Simulation summary

Nb2N (niobium subnitride) (P-31m, trigonal), vacancy-mediated migration of zinc, on the Nb sublattice, in a pair with one Nb vacancy
functional: DFT-r2SCAN
remark: not checked against measurements
binding energy of the solute–vacancy pair (positive values mean binding): 0.14 eV

RuAl (Pm-3m), V migration by the vacancy mechanism, starting from V on Ru's site and a vacancy of Ru, whose lowest pair has V moved to Al's site
functional: DFT-r2SCAN
remark: not checked against measurements; the host rearranges differently round the pair and the lone vacancy
binding energy of the solute–vacancy pair (positive values mean binding): 0.69 eV

RuSi (ruthenium monosilicide) (Pm-3m, cubic), vacancy-mediated migration of indium, on the Ru sublattice, in a pair with one Ru vacancy
functional: PBEsol on r2SCAN geometries
remark: not checked against measurements; may not be converged with the cell's size
binding energy of the solute–vacancy pair (positive values mean binding): 0.41 eV

WC (tungsten monocarbide) (P-6m2, hexagonal), vacancy-mediated migration of bismuth, on the W sublattice, in a pair with one W vacancy
functional: DFT-r2SCAN
remark: not checked against measurements
binding energy of the solute–vacancy pair (positive values mean binding): 1.37 eV

TiN (titanium mononitride) (Fm-3m, cubic), vacancy-mediated migration of rhodium, on the Ti sublattice, in a pair with one Ti vacancy
functional: PBEsol on r2SCAN geometries
remark: not checked against measurements
binding energy of the solute–vacancy pair (positive values mean binding): 0.50 eV

NbC (niobium(IV) carbide) (Fm-3m, cubic), vacancy-mediated migration of chromium, on the Nb sublattice, in a pair with one Nb vacancy
functional: DFT-r2SCAN
remark: not checked against measurements
binding energy of the solute–vacancy pair (positive values mean binding): 0.10 eV

Mo3Si (trimolybdenum silicide) (Pm-3n, cubic), vacancy-mediated migration of germanium, on the Mo sublattice, in a pair with one Mo vacancy
functional: optB86b-vdW on r2SCAN geometries
remark: not checked against measurements
binding energy of the solute–vacancy pair (positive values mean binding): 0.60 eV

TaB2 (tantalum diboride) (P6/mmm, hexagonal), vacancy-mediated migration of potassium, on the Ta sublattice, in a pair with one Ta vacancy
functional: DFT-r2SCAN
remark: not checked against measurements; the ideal crystal is unstable in this method
binding energy of the solute–vacancy pair (positive values mean binding): 0.00 eV

IrSi (Pnma), Mo migration by the vacancy mechanism, on Ir's site, paired with a vacancy of Ir, axes b < a < c
functional: RPBE on r2SCAN geometries
remark: not checked against measurements
binding energy of the solute–vacancy pair (positive values mean binding): 0.11 eV

AuAl2 (Fm-3m), Ir migration by the vacancy mechanism, on Al's site, paired with a vacancy of Al
functional: PBEsol on r2SCAN geometries
remark: not checked against measurements
binding energy of the solute–vacancy pair (positive values mean binding): 1.35 eV

RuTi (Pm-3m, cubic), vacancy-mediated migration of rhenium, on the Ru sublattice, in a pair with one Ru vacancy
functional: optB86b-vdW on r2SCAN geometries
remark: not checked against measurements
binding energy of the solute–vacancy pair (positive values mean binding): 0.00 eV

Ni3Si (trinickel silicide) (Pm-3m, cubic), vacancy-mediated migration of molybdenum, on the Ni sublattice, in a pair with one Ni vacancy
functional: optB86b-vdW on r2SCAN geometries
remark: not checked against measurements
binding energy of the solute–vacancy pair (positive values mean binding): 0.26 eV

Ni2Al3 (P-3m1, trigonal), vacancy-mediated migration of silicon, on the Al sublattice, in a pair with one Al vacancy
functional: DFT-r2SCAN
remark: not checked against measurements
binding energy of the solute–vacancy pair (positive values mean binding): 0.17 eV

Ni2Si (dinickel silicide) (Pnma, orthorhombic), vacancy-mediated migration of rhenium, Ni-substitutional, in a pair with V_Ni, axes chosen so that c > a > b
functional: PBEsol on r2SCAN geometries
remark: not checked against measurements
binding energy of the solute–vacancy pair (positive values mean binding): 0.14 eV

Ti2CN (I41/amd, tetragonal), vacancy-mediated migration of iron, ordered compound, not a random alloy, X_Ti–V_Ti pair (X = migrating atom)
functional: DFT-r2SCAN
remark: not checked against measurements
binding energy of the solute–vacancy pair (positive values mean binding): 0.04 eV

RhSi (rhodium monosilicide) (Pnma, orthorhombic), vacancy-mediated migration of gallium, Si-substitutional, in a pair with V_Si, axes chosen so that c > a > b
functional: DFT-r2SCAN
remark: not checked against measurements
binding energy of the solute–vacancy pair (positive values mean binding): 0.11 eV